Simulation summary

[r²SCAN] (0001)-oriented RuIrZn6 surface (space group P-3m1): E_vac − E_F = 4.69 eV